DFT results

gaseous Zr(vinyl)(NMe2)3, name: tris(dimethylamido)(vinyl)zirconium by B2GP-PLYP-D3(BJ)//ωB97X-D3(BJ) (remark: not checked against measurements) -> VIE 7.86 eV, adiabatic IP (cation undergoes rearrangement) 6.95 eV
gaseous Ge(hmds)(OH), name: (bis(trimethylsilyl)amido)(hydroxo)germanium by B2GP-PLYP-D3(BJ)//ωB97X-D3(BJ) (remark: not checked against measurements) -> VIE 8.91 eV, adiabatic IP 8.12 eV, adiabatic electron affinity (EA_a) 0.41 eV, VDE of the anion 1.01 eV